Computed values

r2SCAN predicts that HfO6PbSr2 in I4/m, #87 has an electron effective mass of 0.41 electron masses.
PBEsol gives Sr2TiSnO6 in P4/mmm (remark: doubtful) an electron effective mass of 0.63 electron masses.
HSEsol predicts that CsCl-type IrSc has a calculated band gap of 0.0 eV.
PET-MAD-S 1.6+D3(BJ) (machine-learned potential) gives aluminium thiophosphate in P-42c, #112 (+1% biaxial strain in the (001) plane) a lowest optical phonon at the zone centre (negative if imaginary) of 64.19 cm⁻¹.
HSE06@PBE predicts that an ultrathin sheet of GaIn2SSe2 (+0.75% uniaxial strain along a shortest lattice vector) has a calculated smallest direct gap of 2.417 eV.
r2SCAN gives HfZr3CN3 in Amm2 a volume of 12 Å³ per atom.
LDA (VWN) predicts that Ba2NbO6Ru in P4/mmm, #123 has a magnetic moment of 0.1 μB per atom.
PET-OMAD-S (machine-learned potential) predicts that AlP3Sc2 in P-6m2, #187 (at 5 GPa) has a volume of 17 Å³ per atom.
LDA gives BaHf2O6Pb in Amm2, #38 (remark: doubtful: it includes the strain energy of another functional's geometry) a formation energy of -3.3 eV per atom.
PBEsol gives AlCr4N3 in P6_3/mmc, #194 a magnetic moment of 0.8 μB per atom.
r2SCAN+rVV10 predicts that Hf3ZrO8 in Amm2 has an energy relative to the I-42m order of -0.097 meV/atom.
PBE predicts that C3MoNbW in P-6m2, #187 (P-6m2 order with 0% unlike pairs) has a density of 10.45 g/cm³, a mean distance to the nearest neighbour of 2.205 Å, a lattice constant a of 2.960 Å and a lattice constant c of 17.13 Å.
PBEsol+U gives Mg3Zn2CdO6 in P31m a bulk modulus of 124 GPa.
PBE gives Mg2PdZn in P4/mmm, #123 (-1% uniaxial strain along [110]) a calculated band gap of 0.0 eV.
Stillinger-Weber (force field) predicts that CdHg3Se2Te2 in Pm, #6 (-2.4% biaxial strain in the (001) plane) has an energy relative to the unstrained cell of 8.630 meV/atom and a mean in-plane stress, positive in tension of -1.848 GPa.
LAK predicts that InO3W in Pm-3m, #221 (started as Pm-3m) (remark: doubtful) has a density of states within about 0.4 eV of the Fermi level of 0.253 states/eV per atom.
r2SCAN+D3(BJ)-ATM predicts that zinc-blende boron antimonide has a static dielectric constant of 11.
EAM (force field) gives CoPt in Pm-3m, #221 (remark: doubtful: the cell is unstable against strain in DFT) a bulk modulus of 233 GPa.
r2SCAN+D3(BJ) gives HfPtSe4 in C2/m, #12 (-1.6% biaxial strain in the (100) plane) an energy relative to the unstrained cell of 5.096 meV/atom and a mean in-plane stress, positive in tension of -2.119 GPa.
PBE gives BaFLiTe in P4/nmm, #129 (-1.6% biaxial strain in the (110) plane) a calculated smallest direct gap of 2.613 eV.
PBEsol gives brookite titania in Pbca, #61 (+1% biaxial strain in the (001) plane, other dimensions held) a hole mass (harmonic mean over directions) of 1.497 m_e. When unstrained TiO2 (anatase, I41/amd) is measured, the hole mass is 0.8 m_e (298 K).
PBE+D3 gives CdI2-type SiS2 in P-3m1 a calculated band gap of 1.3 eV.
PBE predicts that CoGePtSi in Pm, #6 (-1.5% biaxial strain in the (100) plane) has a density of states within about 0.2 eV of the Fermi level of 0.281 states/eV per atom.
PBEsol predicts that Si2N2O in Cmc21 (+3% biaxial strain in the (100) plane) has a static dielectric constant of 6. In the lab, unstrained Si2N2O (orthorhombic, Cmc21) shows a static permittivity of 6.1 (ceramic, sintered with Li2O additive).